Calculated properties

r²SCAN predicts that CaPb2MoO6 in C2/m has a frequency of the lowest Γ-point optical mode (negative values denote imaginary frequencies) of -35.62 1/cm.

PBEsol predicts that MgZnSi in F-43m has a frequency of the lowest Γ-point optical mode (negative values denote imaginary frequencies) of 244.7 1/cm, an electron-phonon coupling strength λ of 0.241 and an electron mean free path at 300 K of 15.92 nm.

PBEsol gives Nb2Ni in I4/mcm a frequency of the lowest Γ-point optical mode (negative values denote imaginary frequencies) of 93.34 1/cm.

PBEsol predicts that quaternary Heusler VFeCoSi has a frequency of the lowest Γ-point optical mode (negative values denote imaginary frequencies) of 234.0 1/cm.

PBEsol gives MgRuAs in P-62m a frequency of the lowest Γ-point optical mode (negative values denote imaginary frequencies) of 132.9 1/cm.

r²SCAN gives gallium arsenate (GaAsO4) in Cmmm a frequency of the lowest Γ-point optical mode (negative values denote imaginary frequencies) of 143.5 1/cm, an average electronic part of the relative permittivity of 4.157 and a long-wavelength index of refraction (isotropic average) of 2.039.

GFN1-xTB (tight binding) predicts that Ge5C in P-6m2 has a frequency of the lowest Γ-point optical mode (negative values denote imaginary frequencies) of 33.75 1/cm.

r²SCAN predicts that CN in Pnnm (-1% uniaxial strain along [010]) has a frequency of the lowest Γ-point optical mode (negative values denote imaginary frequencies) of 292.7 1/cm.

WC predicts that TiAuIn in F-43m has a frequency of the lowest Γ-point optical mode (negative values denote imaginary frequencies) of 168.2 1/cm.

r²SCAN predicts that GaB2NAs2 in P3m1 (at 1.5 GPa) has a frequency of the lowest Γ-point optical mode (negative values denote imaginary frequencies) of 107.9 1/cm.

r²SCAN predicts that Mn2CoIn in F-43m (remark: not the ground state) has a frequency of the lowest Γ-point optical mode (negative values denote imaginary frequencies) of 141.6 1/cm.

LDA gives ZnPbP2 in I-42d (+3% biaxial strain in the (001) plane) a frequency of the lowest Γ-point optical mode (negative values denote imaginary frequencies) of 67.01 1/cm.

PET-OMat-S (machine-learned potential) predicts that Zr4AuZn3 in P4/mmm has a frequency of the lowest Γ-point optical mode (negative values denote imaginary frequencies) of 53.47 1/cm.

HISS predicts that HfGeS2 in R-3m has a frequency of the lowest Γ-point optical mode (negative values denote imaginary frequencies) of 48.32 1/cm.

r²SCAN predicts that Mg3HgZn2Te6 in P3m1 has a frequency of the lowest Γ-point optical mode (negative values denote imaginary frequencies) of 18.39 1/cm, an average κL at 300 K of 2.993 W/m·K, a κL perpendicular to c at 300 K of 3.734 W/m·K and a κl,avg (300 K, no isotope scattering) of 3.076 W/m·K.

HSE06 gives CaIrCuSi2 in I-4m2 a frequency of the lowest Γ-point optical mode (negative values denote imaginary frequencies) of 127.8 1/cm.